Crystal & Space group & System & Method & Result \\
\hline
Hf3NbCN3 & Immm & on the lattice of Hf3ZrCN3 & rev-vdW-DF2 & electronic DOS in a window of about ±0.2 eV centered on the Fermi energy 0.295 states/eV per atom \\
intermetallic MgZrCo & Cmcm & - & optB88-vdW & atomic volume 18.4 A^3/atom \\
AcSCl & F-43m & +1% biaxial strain in the (111) plane, other dimensions held & DFT-HSE06 & lowest ω_opt(Γ) (< 0 if imaginary) 142.6 1/cm \\
Ca3AsIBr2 & P4/mmm & - & DFT-r2SCAN & lowest ω_opt(Γ) (< 0 if imaginary) 16.71 1/cm; ⟨ε∞⟩ 4.785; isotropically averaged refractive index n(λ → ∞) 2.187 \\